Computed values

With r2SCAN+rVV10, we obtain for an individual Ni atom on the (111) surface of Cu (remark: this method missed its lab check on barriers) a hopping diffusion barrier in the easiest direction of 0.054 eV.